[DFT (r2SCAN)] amorphous InGaZnO4 with a low mass density of 4.75 g cm⁻³, O atom (bonded to 2 In, 1 Ga and 1 Zn; 3.03 Å from the defect) at an O vacancy holding one H (charge -1; as H on metal; the missing O was bonded to 2 In and 1 Ga; nearest metals Ga at 1.9 Å, In at 2.0 Å, In at 2.2 Å, Zn at 3.3 Å and Zn at 3.4 Å) (remark: such values missed their lab check; a learned potential made the glass; the structure isn't a minimum in HSE06; metals trap two of the electrons, and in HSE06 such forms are almost never as stable as charge +1): C_Q(¹⁷O) = -1.92 MHz, η (EFG) = 0.26